{"compound": "gaseous HfF4(NHMe2)", "method": "PBE0-D3(BJ)", "Hf-F distance (centre to ligand) [Å]": 1.912, "Hf-N distance (centre to ligand) [Å]": 2.413, "intrinsic atomic orbital charge on the central Hf [e]": 1.90, "Bader charge on the central Hf [e]": 2.82}
{"compound": "gas-phase HfF4 + Si2H6 ligand-exchange product complex before dissociation into HfHF3 and SiH3SiH2F", "system": "singlet", "method": "ωB97X-D3(BJ)", "Hf-F distance (bond that the reaction breaks) [Å]": 2.31, "Hf-F Mayer bond order (bond that the reaction breaks)": 0.23, "Si-H distance (bond that the reaction breaks) [Å]": 2.62, "Si-H Mayer bond order (bond that the reaction breaks)": 0.04, "Hf-H distance (bond that the reaction forms) [Å]": 1.88, "Hf-H Mayer bond order (bond that the reaction forms)": 0.88}